Simulation summary

Calculations on near-interface N vacancy in SiO2/GaN(1-100) (0.6 Å from interface 2 on the GaN side, at a site with 3 Ga and 1 Si nearest neighbours) with HSE (remark: one site in one model; shallow levels aren't counted; the defect moves or rebonds away from this site; includes a wider rearrangement of the stack) yield a thermodynamically stable charge state for E_F at the GaN valence band maximum of 3 e and a q (E_F at GaN CBM) of -1 e.